DFT results

crystal  symmetry  functional  ρλ along the worst axis [×10⁻¹⁶ Ω m²]
La2Pd3Ge5  Ibam  DFT (r2SCAN)  42.6